{"compound": "baddeleyite-type hafnium(IV) oxide", "system": "Ba-H pair (Ba(Hf)–H(i)), charge -1, C1 symmetry, atom: the defect's H, with 1 O, 1 Hf and 1 Ba as neighbours", "method": "r2SCAN meta-GGA", "Einstein frequency along the stiffest axis (all other atoms fixed) [cm-1]": 3446, "Einstein wavenumber along the intermediate principal axis (all other atoms fixed) [cm-1]": 913, "lowest principal Einstein frequency of the atom with the rest of the lattice held fixed [cm-1]": 603}
{"compound": "4H-carborundum", "system": "C-Sc pair (CSi–ScSi), 4H polytype, charge 0, Cs symmetry, atom: the defect's C, with 3 C as neighbours", "method": "r2SCAN meta-GGA", "Einstein frequency along the stiffest axis (all other atoms fixed) [cm-1]": 999, "Einstein wavenumber along the intermediate principal axis (all other atoms fixed) [cm-1]": 807, "lowest principal Einstein frequency of the atom with the rest of the lattice held fixed [cm-1]": 614}
{"compound": "diamond cubic elemental silicon", "system": "Bi-Si pair (Bi(Si)–Si(i)), charge +1, Cs symmetry, atom: the defect's Si, with 6 Si and 1 Bi as neighbours", "method": "RPBE at r2SCAN's lattice", "ω_E (stiffest axis, all other atoms clamped, 64-site cell, 1 k-point) [cm-1]": 307}